Computed values

crystal  system  theory  remark  C 1s XPS binding energy referred to the vacuum level of the surface before adsorption and calibrated to a single measured peak [eV]
(101) face of alpha-cristobalite SiO2 carrying 4.9 hydroxyls per square nanometre as single silanols  C atom (in C9H24N3Zr; bonded to 2 H, N and C; one of 3 alike) of the adsorbed product of the step O-H* + Zr(NEtMe)4 → O-Zr(NEtMe)3* + HNEtMe, coverage = 0.61/nm2  PBEsol ΔSCF on r²SCAN+rVV10 geometries  its lab check passed, but had no case like this; the product may have lower forms  290.86